crystal, theory, "dTS(ad–Cu), shortest, lowest-barrier hop [Å]", "adatom z coordinate at the saddle point of the easiest hop, with the clean surface's topmost atom at z = 0 [Å]", q_Bader at the saddle point of the easiest hop [e], magnitude of the adatom's Hirshfeld spin moment at the transition state of the lowest-barrier hop [μ_B]
single Co atom adsorbed on the Cu(111) surface at a biaxial tensile strain of 3%, r2SCAN+rVV10, 2.31, 1.75, 0.17, 2.15